First-principles data

## tungsten (W) (No. 223), Cr impurity
optB86b-vdW on r²SCAN geometries results
remark: the same calculation in r2SCAN missed its lab check on differences between solutes
equilibrium activation energy for diffusion by the vacancy mechanism, relative to its most stable site: 6.24 eV

## iridium (Ir) (No. 225), Sb impurity
RPBE on r²SCAN geometries results
remark: the same calculation in r2SCAN missed its lab check on differences between solutes
equilibrium activation energy for diffusion by the vacancy mechanism, relative to its most stable site: 3.40 eV

## molybdenum (Mo) (No. 229), Y impurity
PBEsol on r²SCAN geometries results
remark: the same calculation in r2SCAN missed its lab check on differences between solutes
equilibrium activation energy for diffusion by the vacancy mechanism, relative to its most stable site: 4.01 eV

## osmium (Os) (No. 194), Pd impurity
DFT (r2SCAN) results
remark: this method missed its lab check on differences between solutes
equilibrium activation energy for diffusion by the vacancy mechanism, relative to its most stable site: 6.07 eV

## silver (Ag) (No. 225), Co impurity
PBEsol on r²SCAN geometries results
remark: the same calculation in r2SCAN missed its lab check on differences between solutes
equilibrium activation energy for diffusion by the vacancy mechanism, relative to its most stable site: 1.84 eV

## hafnium (Hf) (No. 194), Ga impurity
optB86b-vdW on r²SCAN geometries results
remark: the same calculation in r2SCAN missed its lab check on differences between solutes
equilibrium activation energy for diffusion by the vacancy mechanism, relative to its most stable site: 3.09 eV

## tantalum (Ta) (No. 229), Y impurity
RPBE on r²SCAN geometries results
remark: the same calculation in r2SCAN missed its lab check on differences between solutes; may not be converged with the cell's size; this route is in doubt
equilibrium activation energy for diffusion by the vacancy mechanism, relative to its most stable site: 2.86 eV